DFT results

| Crystal | Symmetry | Case | Theory | Result |
|---|---|---|---|---|
| Mo | Im-3m | F-H pair (F off-centre on a vacant Mo site and interstitial H), 108-site supercell, 2.66 Å apart, sharing 2 host neighbours, F beside 5 Mo, H beside 4 Mo | DFT-r2SCAN | change in relaxation volume upon pair formation 0.1 Å3; maximum host-atom displacement 0.16 Å; partial charge on fluorine from Bader analysis -0.80 e; d_min(F-Mo) 2.18 Å; off-centre shift of fluorine relative to its lattice site 1.07 Å; partial charge on hydrogen from Bader analysis -0.52 e |
| Ru | P6_3/mmc | Mo_Ru-C_i pair, 96-site cell, d_pair = 4.53 Å, 1 host neighbor in common, CN(C–Ru) = 6 | DFT-r2SCAN | change in relaxation volume upon pair formation 0.0 Å3; maximum host-atom displacement 0.12 Å; partial charge on molybdenum from Bader analysis 0.82 e; d_min(Mo-Ru) 2.60 Å; off-centre shift of molybdenum relative to its lattice site 0.04 Å; partial charge on carbon from Bader analysis -0.83 e |